First-principles data

Hf5GaSb3 [P63/mcm] by r²SCAN → volume-normalized absorption cross section of a small nanosphere in water (400–700 nm) 15 μm²/μm³, volume-normalized absorption cross section of a small nanosphere in water (700–1350 nm) 4.1 μm²/μm³
BaTeS$_3$ [Pnma] by r2SCAN+rVV10 → E(VB) − E(VB−1) 0.00 eV
Tl2CuUBr8 [P2/m] by r2SCAN+U → ΔE$_{hull}$ 95 meV atom⁻¹, ρ 5.00 g/cm³
Ag$_2$GeP$_2$ [I-42d] by r²SCAN → imaginary part of the dielectric constant due to interband transitions at 0.5 eV 0.11, imaginary part of the dielectric constant due to interband transitions at 0.75 eV 0.44, imaginary part of the dielectric constant due to interband transitions at 1 eV 0.61, imaginary part of the dielectric constant due to interband transitions at 1.25 eV 0.69, imaginary part of the dielectric constant due to interband transitions at 1.5 eV 0.94, imaginary part of the dielectric constant due to interband transitions at 2 eV 3.3
InPd$_6$Ba$_2$Sb [R-3m] by r²SCAN → imaginary part of the dielectric constant due to interband transitions at 0.5 eV 29, imaginary part of the dielectric constant due to interband transitions at 0.75 eV 38, imaginary part of the dielectric constant due to interband transitions at 1 eV 37, imaginary part of the dielectric constant due to interband transitions at 1.25 eV 23, imaginary part of the dielectric constant due to interband transitions at 1.5 eV 18, imaginary part of the dielectric constant due to interband transitions at 2 eV 16
Ir$_2$Ho$_3$Ge$_3$ [Cmcm] by r²SCAN → DOS at the Fermi level 0.37 per eV per atom
indium oxide chloride [Pmmn] by HSE06 → computed bandgap 4.01 eV
TiTlCs$_2$Cl$_6$ [P-1] by r2SCAN+U+rVV10 → mean Cs Bader volume 40.0 Å^3, mean Tl Bader volume 29.2 Å^3, mean Ti Bader volume 9.5 Å^3, mean Cl Bader volume 32.9 Å^3
AuY$_4$S$_2$ [Cmcm] by r²SCAN (remark: metallic, and in good metals electrons carry most of the heat) → bulk modulus divided by modulus of rigidity 1.89, longitudinal speed of sound 4.80 km/s, transverse elastic wave velocity v$_t$ 2.67 km/s, average sound speed v$_{avg}$ 2.98 km/s, Debye temperature T$_D$ 306 K, amorphous limit of the lattice thermal conductivity 0.67 W/m·K
CrBaCsF$_6$ [Imma] by r2SCAN+U → ΔE$_{hull}$ 46 meV atom⁻¹, ρ 4.28 g/cm³
Cu$_3$IrCa$_2$ [R-3m] by r²SCAN → lightness in the CIE L*a*b* color space 83, CIE a* -1, yellowness (b*) 2, chroma (C*$_{ab}$) 3
Zr$_4$PS$_5$ [C2/m] by r²SCAN → average net Bader charge per Zr atom 1.97 e, average net Bader charge per P atom -1.90 e, average net Bader charge per S atom -1.19 e